First-principles data

DFT (r2SCAN) gives Ac2AuAs2O (C2/m) a 4s orbital population per As atom (occupied states) of 1.5, a normalized first moment of the occupied As 4s projected density of states about the VBM of -11.18 eV, a 4p orbital population per As atom (occupied states) of 3.6, a normalized first moment of the occupied As 4p projected density of states about the VBM of -2.96 eV, a 2p orbital population per O atom (occupied states) of 4.7 and a normalized first moment of the occupied O 2p projected density of states about the VBM of -4.17 eV. DFT (r2SCAN) predicts that RaFe2OS2 (Pmmn) has an energy above the convex hull of 41 meV/atom, a cohesive energy (E_coh) of 4.70 eV atom⁻¹, a density of 5.38 g/cm^3 and a formation enthalpy with spin-orbit coupling of -1.440 eV atom⁻¹. hybrid DFT (HSE06) predicts that CaC2S2O6F6 (R-3) has a calculated smallest direct band-gap energy E_g,dir of 8.72 eV and a calculated fundamental gap including spin–orbit effects of 8.56 eV. DFT (r2SCAN) predicts that InGa2N3 (Cmc21) has a modulus of the gallium nuclear quadrupole coupling e²Qq/h of 2.19 MHz and a highest Ga NQR frequency of 1.13 MHz. r2SCAN+U gives Ba2FeRhO6 (Fm-3m) a 5p orbital population per Ba atom (occupied states) of 5.9, a Ba 5p-band center vs. E_F (occupied states) of -10.78 eV, a 3d orbital population per Fe atom (occupied states) of 5.7, a Fe 3d-band center vs. E_F (occupied states) of -6.09 eV, a 4d orbital population per Rh atom (occupied states) of 6.8 and a Rh 4d-band center vs. E_F (occupied states) of -4.24 eV. r2SCAN+U predicts that Ca2NiRhO6 (P21/c) has a modulus of the nickel nuclear quadrupole coupling e²Qq/h of 4.80 MHz, a highest Ni NQR frequency of 2.43 MHz, an electric field gradient V_zz at Rh of 0.99 ×10²¹ V/m² and an EFG asymmetry parameter η at the Rh site of 0.86. DFT (r2SCAN) predicts that Gd2Zr2O7 (P21/c) has a 5d orbital population per Gd atom (occupied states) of 1.2, a normalized first moment of the occupied Gd 5d projected density of states about the VBM of -2.37 eV, a 4f orbital population per Gd atom (occupied states) of 7.1, a normalized first moment of the occupied Gd 4f projected density of states about the VBM of -2.11 eV, a 4d orbital population per Zr atom (occupied states) of 1.8 and a normalized first moment of the occupied Zr 4d projected density of states about the VBM of -3.01 eV. DFT (r2SCAN) predicts that CaAu9Bi2 (R-3m) has an imaginary part of the dielectric constant due to interband transitions at 0.5 eV of 77, an imaginary part of the dielectric constant due to interband transitions at 0.75 eV of 49, an imaginary part of the dielectric constant due to interband transitions at 1 eV of 43, an imaginary part of the dielectric constant due to interband transitions at 1.25 eV of 31, an imaginary part of the dielectric constant due to interband transitions at 1.5 eV of 24 and an imaginary part of the dielectric constant due to interband transitions at 2 eV of 19.